{"compound": "Ge₂SiP₄", "space_group": "No. 82", "method": "r2SCAN+rVV10", "ΔH_f [eV/atom]": -0.04}
{"compound": "YFeC2", "space_group": "Amm2", "method": "DFT-r2SCAN", "largest atom-resolved magnetic moment [μ_B]": 1.80, "saturation magnetization [T]": 0.00, "magnitude of the spin polarization at the Fermi level [%]": 0.00, "FM stabilisation energy against the most favourable competing order [meV per magnetic atom]": -29}